First-principles data

We ran hybrid DFT (HSE06) on the point defect As(Al) in monoclinic indium aluminum nitride (InAl₇N₈) in Cm, no. 8 (an ordered alloy, on the 2a site with 4 N neighbours at a mean 1.91 Å, with the pure elements as reservoirs) (remark: not checked against measurements) and found that its formation energy with Fermi level in mid gap is 4.95 eV, its most stable charge with Fermi level in mid gap is 2 e, its formation energy with Fermi level at valence band top (charge +2) is 0.40 eV, its formation energy with Fermi level at valence band top (charge 0) is 6.05 eV, its formation energy with Fermi level at valence band top (charge -1) is 10.24 eV and its formation energy with Fermi level at valence band top (charge -2) is 14.46 eV.
When a Si dangling bond back-bonded to three C atoms near the SiO₂/4H-SiC(112̄0) interface (0.8 Å into the 4H-SiC from interface 2, total charge 0, reaction: Si-H → bare Si + H in a nearby bond) is calculated with HSE06 + transition-state theory with a kT/h prefactor (remark: one path at one site in one model; the bonds that change differ from those named; an end point may not be fully relaxed; a higher saddle may be missing; more than one step, with one saddle converged; this method missed its lab check), the log10 of the zero-point-corrected forward rate per second (at 125 °C) is -39.8 and the log10 of the zero-point-corrected forward rate per second (at 400 °C) is -18.1.